PET-MAD-S 1.6 (machine-learned potential) predicts that Li2TcF6 (P-3m1) has an elastic stiffness coefficient c11 of 56.92 GPa, an elastic stiffness coefficient c12 of 27.06 GPa, an elastic stiffness coefficient c13 of 3.27 GPa, an elastic stiffness coefficient c33 of 9.36 GPa and an elastic stiffness coefficient c44 of -1.46 GPa.